Computed values

Ag3Pd4Pt (Pm)
functional: r2SCAN meta-GGA
computed Eg: 0.00 eV

AuNaSe2 (010) surface (P21/c), 16.7 Å film
functional: DFT (PBEsol)
IP: 4.63 eV

BiSeBr, neutral Se vacancy in a sheet, 36-atom cell, from the pure elements
functional: HSE06 hybrid DFT
formation enthalpy: 2.11 eV

Cu4IrTa (F-43m)
functional: r2SCAN meta-GGA
mean density of states in a window of roughly ±0.4 eV centred on EF: 0.331 states/eV per atom

Ca2InPd4Sn, slab model of the (10-10) surface, about 8 Å thick, with Eu for the outermost Ca
functional: HSE12s
computed Eg: 0.00 eV

Re2SeTe3 (P-1), neutral Re interstitial, 36-atom cell
functional: HLE16
net magnetic moment of the simulation cell (spin only): 0.996 Bohr magnetons
largest local spin magnetic moment μ_spin: 0.811 Bohr magnetons

Al5In3P8 (R3m)
functional: HSE06 hybrid DFT
computed maximum gap around the Fermi energy: 1.905 eV
computed highest occupied to lowest unoccupied eigenvalue gap: 1.905 eV

InPd3 (Pm-3m)
functional: DFT (PBEsol)
cell length a: 3.970 Å

BiCs2I6In (10-10) surface (R-3), 10.2 Å film
functional: DFT-LDA
conduction band minimum below the vacuum level: 4.36 eV

Ba8Pd4Te3S (C2/m)
functional: PET-OMAD-S+D3(BJ) (machine-learned potential)
ΔHf: -0.97 eV/atom

O6Ti2V (100) surface (Pnnm), 7.0 Å film
functional: DFT (PBEsol)
surface energy γ: 0.83 J/m^2

Pt5PbSi (P4/mmm)
functional: r²SCAN+SOC
mean density of states in a window of roughly ±0.4 eV centred on EF: 0.225 states/eV per atom

HfTi3Ni4Ga2Bi2 (C2)
functional: HSE06 hybrid DFT
ΔHf: -0.51 eV/atom

AsBiTe4Tl2 (P2/m)
functional: r2SCAN meta-GGA
cell length a: 7.679 Å
lattice constant b: 4.414 Å
unit cell dimension c: 8.296 Å

La4P3SbY2 (Amm2)
functional: r2SCAN meta-GGA
average volume per atom: 27.2 Å³/atom

HfS6Zr2 (P-31m), free-standing 2D crystal, 3 layers
functional: rev-vdW-DF2
conduction band minimum below the vacuum level: 5.52 eV

Ca2MgPt4Sn3 (P-4m2)
functional: HSE12s
mean density of states in a window of roughly ±0.4 eV centred on EF: 0.420 states/eV per atom

Pd5Zr3 (P4/mmm), neutral Pd vacancy (V_Pd) (site 1 of 3), 32-atom cell
functional: r²SCAN+SOC
mean density of states in a window of roughly ±0.4 eV centred on EF: 0.561 states/eV per atom

CsMgBi (P4/nmm), (100) surface, 10.0 Å film
functional: HSE06 hybrid DFT
IP: 3.33 eV

Ba2GaTe4 (P21/m), Bi substituting for Te (site 2 of 3), 1 in 16
functional: rev-vdW-DF2
remark: doubtful: it includes the strain energy of another functional's geometry
substitution energy: 2.00 eV

BaGe2PtSn (I4mm)
functional: HSE06 hybrid DFT
mean density of states in a window of roughly ±0.4 eV centred on EF: 0.313 states/eV per atom

Bi2NbO8Ta (P2)
functional: HSE06 hybrid DFT
median of the energy distribution of optical transitions: 7.495 eV

Ge11Si3Sn2 (Pm), neutral antisite Si on the Ge sublattice (Si_Ge) (site 5 of 11), 32-atom cell
functional: GFN1-xTB (tight binding)
computed highest occupied to lowest unoccupied eigenvalue gap: 0.000 eV

strontium peroxide, slab model of the (100) surface, about 10 Å thick, with Se for the outermost O
functional: HSE06 hybrid DFT
computed Eg: 2.66 eV